Calculations on an In atom (bonded to 6 O; to 5 O without the defect; 3.50 Å from the defect) at an O vacancy holding two H (charge +2; as one H on metal and a hydroxyl; the missing O was bonded to 2 Ga and 1 Zn; nearest metals Ga at 1.8 Å, Zn at 1.9 Å, Ga at 2.4 Å, In at 2.8 Å and Zn at 3.6 Å) in amorphous InGaZnO4 (cooled at 270 K/ps) with HSE06 on r²SCAN geometries (remark: such values missed their lab check, which had only other elements; a learned potential made the glass; includes a lasting rearrangement of the glass) yield a nuclear quadrupole interaction constant C_Q(¹¹⁵In) of -293 MHz.